Computed values

When Re substituting for Cu (site 1 of 2) in famatinite Cu3SbS4 [I-42m] (1 in 12) is calculated with rMS-RPBEl, the D(E) averaged from about 0.4 eV below to about 0.4 eV above E$_{F}$ is 0.341 states/eV per atom.